At the r2SCAN level, CeMn2Si2 in I4/mmm, no. 139 shows an absorptive part of the interband relative permittivity at 0.5 eV of 19, an absorptive part of the interband relative permittivity at 0.75 eV of 25, an absorptive part of the interband relative permittivity at 1 eV of 20, an absorptive part of the interband relative permittivity at 1.25 eV of 20, an absorptive part of the interband relative permittivity at 1.5 eV of 18 and an absorptive part of the interband relative permittivity at 2 eV of 21. At the r2SCAN level, Tm2Ni21B6 in Fm-3m shows an absorptive part of the interband relative permittivity at 3 eV of 12 and an absorptive part of the interband relative permittivity at 5 eV of 6.5. According to r2SCAN, FeAgZn2 in R-3m, no. 166 has an absorptive part of the interband relative permittivity at 0.5 eV of 78, an absorptive part of the interband relative permittivity at 0.75 eV of 76, an absorptive part of the interband relative permittivity at 1 eV of 81, an absorptive part of the interband relative permittivity at 1.25 eV of 47, an absorptive part of the interband relative permittivity at 1.5 eV of 25 and an absorptive part of the interband relative permittivity at 2 eV of 18. According to r2SCAN, SrZn12 in I4/mmm has an absorptive part of the interband relative permittivity at 0.5 eV of 103, an absorptive part of the interband relative permittivity at 0.75 eV of 71, an absorptive part of the interband relative permittivity at 1 eV of 54, an absorptive part of the interband relative permittivity at 1.25 eV of 40, an absorptive part of the interband relative permittivity at 1.5 eV of 43 and an absorptive part of the interband relative permittivity at 2 eV of 33. At the r2SCAN level, Ti2AgGa3 in Imm2, no. 44 shows an absorptive part of the interband relative permittivity at 3 eV of 16 and an absorptive part of the interband relative permittivity at 5 eV of 13. At the r2SCAN level, Mg4RhZn3 in P4/mmm, no. 123 shows an absorptive part of the interband relative permittivity at 3 eV of 9.3 and an absorptive part of the interband relative permittivity at 5 eV of 4.1. At the r2SCAN level, LaRhAu2 in I4/mmm, no. 139 shows an absorptive part of the interband relative permittivity at 3 eV of 14 and an absorptive part of the interband relative permittivity at 5 eV of 10. According to r2SCAN, MnFe6Ge6 in P6/mmm has an absorptive part of the interband relative permittivity at 0.5 eV of 57, an absorptive part of the interband relative permittivity at 0.75 eV of 41, an absorptive part of the interband relative permittivity at 1 eV of 43, an absorptive part of the interband relative permittivity at 1.25 eV of 31, an absorptive part of the interband relative permittivity at 1.5 eV of 24 and an absorptive part of the interband relative permittivity at 2 eV of 18. At the r2SCAN level, Pt6GaAl in P4/mmm shows an absorptive part of the interband relative permittivity at 0.5 eV of 18, an absorptive part of the interband relative permittivity at 0.75 eV of 19, an absorptive part of the interband relative permittivity at 1 eV of 24, an absorptive part of the interband relative permittivity at 1.25 eV of 27, an absorptive part of the interband relative permittivity at 1.5 eV of 26 and an absorptive part of the interband relative permittivity at 2 eV of 37. According to r2SCAN+rVV10, Bi2AsS in R-3m, no. 166 has an absorptive part of the interband relative permittivity at 3 eV of 9.4 and an absorptive part of the interband relative permittivity at 5 eV of 2.2. At the r2SCAN level, IrZnIn4 in I4/mcm, no. 140 shows an absorptive part of the interband relative permittivity at 3 eV of 20 and an absorptive part of the interband relative permittivity at 5 eV of 7.0. At the r2SCAN level, Ni3Zn2Al in P4/mmm, no. 123 shows an absorptive part of the interband relative permittivity at 0.5 eV of 47, an absorptive part of the interband relative permittivity at 0.75 eV of 19, an absorptive part of the interband relative permittivity at 1 eV of 15, an absorptive part of the interband relative permittivity at 1.25 eV of 14, an absorptive part of the interband relative permittivity at 1.5 eV of 14 and an absorptive part of the interband relative permittivity at 2 eV of 11. At the r2SCAN level, YCuGa in P-6m2 shows an absorptive part of the interband relative permittivity at 0.5 eV of 44, an absorptive part of the interband relative permittivity at 0.75 eV of 42, an absorptive part of the interband relative permittivity at 1 eV of 31, an absorptive part of the interband relative permittivity at 1.25 eV of 12, an absorptive part of the interband relative permittivity at 1.5 eV of 16 and an absorptive part of the interband relative permittivity at 2 eV of 13. At the r2SCAN level, Sr2CuZn4Ge3 in P-4m2, no. 115 shows an absorptive part of the interband relative permittivity at 0.5 eV of 29, an absorptive part of the interband relative permittivity at 0.75 eV of 18, an absorptive part of the interband relative permittivity at 1 eV of 21, an absorptive part of the interband relative permittivity at 1.25 eV of 16, an absorptive part of the interband relative permittivity at 1.5 eV of 14 and an absorptive part of the interband relative permittivity at 2 eV of 19. At the r2SCAN level, Ti2Ni2Sn in P4/mbm, no. 127 shows an absorptive part of the interband relative permittivity at 0.5 eV of 27, an absorptive part of the interband relative permittivity at 0.75 eV of 48, an absorptive part of the interband relative permittivity at 1 eV of 42, an absorptive part of the interband relative permittivity at 1.25 eV of 29, an absorptive part of the interband relative permittivity at 1.5 eV of 31 and an absorptive part of the interband relative permittivity at 2 eV of 30. According to r2SCAN, La3Ga3Ge2 in Cmcm, no. 63 has an absorptive part of the interband relative permittivity at 0.5 eV of 50, an absorptive part of the interband relative permittivity at 0.75 eV of 41, an absorptive part of the interband relative permittivity at 1 eV of 27, an absorptive part of the interband relative permittivity at 1.25 eV of 21, an absorptive part of the interband relative permittivity at 1.5 eV of 17 and an absorptive part of the interband relative permittivity at 2 eV of 17.